Computed values

PBE predicts that a N atom occupying a Se lattice site in Na₂ZnSe₂ [Ibam] (N doping level: 25%) (remark: doubtful) has a highest spin moment of any atom of 0.264 Bohr magnetons. mBJ predicts that a Ge atom occupying a P lattice site in Al₄P₃N [P-43m] (on 1 of 12 sublattice sites) has a highest spin moment of any atom of 0.301 Bohr magnetons. HSE06 gives a Sb atom occupying a Ge lattice site in ordered MgZnSi₀.₅Ge₀.₅S₄ [C2/m] (on 1 of 4 sublattice sites) a highest spin moment of any atom of 0.095 Bohr magnetons. LDA predicts that a sheet of MnBi2Te4 [R-3m] (2 layers) has a highest spin moment of any atom of 4.587 Bohr magnetons.